{"formula": "Ca0.75Cr0.25O", "sg": "Fm-3m", "case": "random alloy", "xc": "r2SCAN", "V/N [A^3/atom]": 13.0}
{"formula": "Ti2InC MAX phase", "xc": "r2SCAN", "V/N [A^3/atom]": 15.0}
{"formula": "Sc2Ge0.7Si1.3O7", "sg": "#12", "case": "randomly substituted solid solution", "xc": "r2SCAN", "V/N [A^3/atom]": 11.8}
{"formula": "Mg0.933Pt0.067S", "sg": "#225", "case": "randomly substituted solid solution", "xc": "r2SCAN", "V/N [A^3/atom]": 17.7}
{"formula": "CdGe0.625Si0.375As2", "sg": "#122", "case": "randomly substituted solid solution", "xc": "r²SCAN+rVV10", "V/N [A^3/atom]": 24.4}
{"formula": "Ra(PF6)2", "sg": "#1", "xc": "r²SCAN+rVV10", "V/N [A^3/atom]": 13.8}
{"formula": "Zr2V2C3", "sg": "#12", "xc": "r2SCAN", "V/N [A^3/atom]": 12.4}
{"formula": "Cd0.371Mg0.629Te", "sg": "#216", "case": "randomly substituted solid solution", "xc": "r²SCAN+rVV10", "V/N [A^3/atom]": 33.8}